Calculations on an O atom (in CH4GaO; bonded to H and Ga; accepting an H bond from O) of the adsorbed product of the step O-GaMe2* + H2O → O-GaMe(OH)* + CH4 (earlier: GaMe3 binds at O-H and loses Me as CH4) on α-cristobalite SiO₂ (101) with silanol number α_OH = 4.9 nm⁻² (single silanols) (coverage 0.61 × 10¹⁴ cm⁻²) with HSE06 ΔSCF on r2SCAN+rVV10 geometries (remark: its lab check passed, but had no case like this; the product may have lower forms) yield a core-level O 1s binding energy (from the vacuum level of the adsorbate-free surface, calibrated to one measured line) of 537.67 eV and a core-level O 1s binding-energy shift (relative to the substrate's own line) of -0.28 eV.

With PBEsol ΔSCF on r2SCAN+rVV10 geometries, we obtain for a surface O atom (bonded to 2 Hf, and to Mo of the adsorbate; 0.2 Å above the adsorbate-free surface's top heavy atom) beside reacted MoF6 (split into F5Mo (on Hf and O) and F (on Hf)) on bare monoclinic HfO2(-111) (coverage 0.76 per nm²) (remark: its lab check passed, but had no case like this; other products may be lower; less sure, as electrons probably drifted into a level that the hole pulls down) a core-level O 1s binding energy (from the vacuum level of the adsorbate-free surface, calibrated to one measured line) of 537.15 eV and a core-level O 1s binding-energy shift (relative to the substrate's own line) of 1.50 eV.

Calculations on an O atom (bonded to C, and to Al of the surface) of intact adsorbed CoCp(CO)2 on a-Al₂O₃ functionalized with OH at 7.2 groups/nm² (coverage 0.90 × 10¹⁴ cm⁻²) with PBEsol ΔSCF on r2SCAN+rVV10 geometries (remark: its lab check passed, but had no case like this; one small patch, and a learned potential made the glass; the surface is metastable, as it has a lower form) yield a core-level O 1s binding energy (from the vacuum level of the adsorbate-free surface, calibrated to one measured line) of 539.19 eV and a core-level O 1s binding-energy shift (relative to the substrate's own line) of 3.15 eV.